Computed values

* TlPu₂F₈ (C2/m, #12): r2SCAN+U Js 0.61 T, spin polarisation at the Fermi level 100 %
* Ba3CuSb2O9 (Cmc21): r2SCAN formation energy per atom -2.18 eV/atom
* Hf₂MoB₂ (Immm, #71): r2SCAN optical absorption per unit volume of a small spherical particle in water between 400 and 700 nm 14 μm²/μm³, optical absorption per unit volume of a small spherical particle in water between 700 and 1350 nm 5.2 μm²/μm³
* IrSe2Br12 (C2/m): r2SCAN+rVV10 distance to the convex hull 12 meV per atom, cohesive energy 2.25 eV/atom, ρ 4.79 g/cm³, formation energy per atom including spin-orbit coupling -0.202 eV/atom
* TlNiAtO6 (P312): r2SCAN+U solar absorptance at zero transmittance 80 %, visible light transmittance of a 10 nm film 69 %, hyperbolic bandwidth 0.00 eV, average imaginary part of the interband relative permittivity (800–2500 nm) 1.6
* Al2Se2IBr (Cm): HSE06 computed Eg 2.79 eV
* Ag2PuF6 (Immm): r2SCAN+U mean net atomic charge of Ag from Bader analysis 0.83 e, mean net atomic charge of Pu from Bader analysis 2.77 e, mean net atomic charge of F from Bader analysis -0.74 e
* Cu2CoFe3(PO4)6 (P1): r2SCAN+U zz component of the Co electric-field-gradient tensor in its principal axis system 17.8 ×10²¹ V/m², ηQ(Co) 0.34, modulus of the cobalt nuclear quadrupole coupling e²Qq/h 181 MHz, highest pure quadrupole resonance frequency of cobalt 38.4 MHz
* C14 W₂Co₃Si: r2SCAN site-resolved magnetic moment (W) 0.06 μB, site-resolved magnetic moment (Co) 0.22 μB
* KAg₇Br₁₂ (Im-3, #204): r2SCAN+rVV10 net magnetic moment μ 0.05 Bohr magnetons per atom
* Y₂Rh₂Cu (C2/c, #15): r2SCAN occupation n_4d per Y atom 2.0, DOS-weighted average of E − EF over occupied Y 4d states -2.40 eV, occupation n_4d per Rh atom 8.5, DOS-weighted average of E − EF over occupied Rh 4d states -2.32 eV, occupation n_3d per Cu atom 9.7, DOS-weighted average of E − EF over occupied Cu 3d states -2.86 eV
* YFe₄Al (F-43m, #216): r2SCAN plasma energy 3.47 eV, √⟨v_F²⟩ 2.41 ×10⁵ m/s, interconnect figure of merit ρλ 12.6 ×10⁻¹⁶ Ω m², transport spin polarization 42 %
* Li₂U₃O₇(PO₄)₂ (I4₁/amd, #141): r2SCAN distance to the convex hull 0.0 meV per atom, cohesive energy 6.07 eV/atom, ρ 5.31 g/cm³, formation energy per atom including spin-orbit coupling -2.952 eV/atom
* Sr₆Fe(CN₂)₂N₃ (P2₁2₁2, #18): r2SCAN C11 122 GPa, C12 45.2 GPa, C13 36.7 GPa, C22 99.3 GPa, C23 36.2 GPa, C33 99.1 GPa
* Rb₃Li(SeO₃)₂ (P-3m1, #164): r2SCAN distance between the nearest selenium and oxygen atoms 1.70 angstrom, distance between the nearest lithium and oxygen atoms 2.38 angstrom, distance between the nearest rubidium and oxygen atoms 2.89 angstrom
* La₂ZnP₄ (P-4m2, #115): r2SCAN occupation n_5d per La atom 2.1, occupation n_4f per La atom 0.2, DOS-weighted average of E − EF over occupied La 4f states -1.50 eV, occupation n_3d per Zn atom 9.9, DOS-weighted average of E − EF over occupied Zn 3d states -6.93 eV, occupation n_3p per P atom 3.8
* Na₅InO₄ (Pbca, #61): r2SCAN average electron effective mass 0.39 m0
* Rh3Sn2 (P-3m1): r2SCAN volume 17.8 Å³/atom
* CsCl-type ZrCu: r2SCAN density of states at the Fermi level 0.52 per eV per atom
* strontium hafnate (Imma, #74): r2SCAN + spin-orbit coupling spin splitting of the valence band 0.00 meV, valence-band spin-splitting coefficient α 0.00 eV Å, spin splitting of the conduction band 0.00 meV, spin-splitting parameter α of the conduction band 0.00 eV Å
* Cs₃KMn₂Br₈ (P-3m1, #164): r2SCAN+U+rVV10 shifted to the HSE06 gap refractive index in the long-wavelength limit 1.68, electronic dielectric constant 2.83, n(589 nm) 1.71, birefringence in the long-wavelength limit 0.041, optical birefringence at 589 nm 0.044, Abbe number (νd) 34
* SrCoIrP₂ (I-4m2, #119): r2SCAN zz component of the Sr electric-field-gradient tensor in its principal axis system -2.35 ×10²¹ V/m², ηQ(Sr) 0.00, modulus of the strontium nuclear quadrupole coupling e²Qq/h 17.3 MHz, highest pure quadrupole resonance frequency of strontium 2.89 MHz, zz component of the Co electric-field-gradient tensor in its principal axis system -3.48 ×10²¹ V/m², ηQ(Co) 0.00
* fluorite-type plutonium dihydride: r2SCAN elastic shear modulus 44.3 GPa, Young's modulus 110 GPa, Poisson ratio (ν) 0.24, ρ 10.8 g/cm³, bulk modulus (K) 69.6 GPa, elastic anisotropy index Aᵁ 0.75 [expt.: density = 10.4 g/cm³ (298 K)]
* C₁₆H₁₆Cl₄N₂O₆U (P-1, #2): r2SCAN+rVV10 C11 42.7 GPa, C12 8.1 GPa, C13 28.8 GPa, C22 18.4 GPa, C23 10.7 GPa, C33 36.4 GPa
* BaAg2In (R-3m): r2SCAN zz component of the Ba electric-field-gradient tensor in its principal axis system -7.17 ×10²¹ V/m², ηQ(Ba) 0.00, modulus of the barium nuclear quadrupole coupling e²Qq/h 40.9 MHz, highest pure quadrupole resonance frequency of barium 20.5 MHz, zz component of the Ag electric-field-gradient tensor in its principal axis system 12.3 ×10²¹ V/m², ηQ(Ag) 0.00
* Hf₂Se₃ (Cc, #9): r2SCAN distance between the nearest hafnium and selenium atoms 2.57 angstrom
* ScI₂Br (Immm, #71): r2SCAN+rVV10 intralayer electron effective mass 0.70 m0, m*_DOS (electrons) 2.0 m0, Nc at room temperature 7.1e+19 cm⁻³, energy separation between the two lowest conduction bands 0.35 eV, valence-band hole effective mass 0.89 m0, hole mass mh along the layers 0.89 m0
* Mg₈IrPt₂ (C2/m, #12), 193Ir Mössbauer spectrum: r2SCAN chemical isomer shift of Ir relative to iridium metal 1.00 mm/s
* Mg₄Zr₃ (I4/mmm, #139): r2SCAN number of interstitial electrons per formula unit 0.10
* C₁₄H₁₂N₂O₈ (P-1, #2): r2SCAN+rVV10 C11 26.8 GPa, C12 28.6 GPa, C13 18.1 GPa, C22 82.4 GPa, C23 37.3 GPa, C33 51.9 GPa
* zirconium monotelluride (P4/nmm, #129): r2SCAN+rVV10 elastic shear modulus 38.0 GPa, Young's modulus 92.0 GPa, Poisson ratio (ν) 0.21, ρ 7.19 g/cm³, bulk modulus (K) 39.8 GPa, elastic anisotropy index Aᵁ 2.7
* Ca₂NiIr₃Si₄ (P-4m2, #115): r2SCAN ε2^inter(0.5 eV) 74, ε2^inter(0.75 eV) 61, ε2^inter(1 eV) 48, ε2^inter(1.25 eV) 39, ε2^inter(1.5 eV) 26, ε2^inter(2 eV) 12